First-principles data

Crystal & Space group & Functional & Remark & Mixing energy relative to Ir2ZnAl and Ir2ZnZr in the Fm-3m structure [meV atom⁻¹] \\
\hline
Al2Ir6Zn3Zr & Immm & DFT (LDA) & doubtful: it includes the strain energy of another functional's geometry & -8.982 \\